Calculated properties

With PBEsol, we obtain for AgKO (I4/mmm) (strained +4.5% in shear between [110] and [001]) an electron effective mass m* of 0.55 mₑ.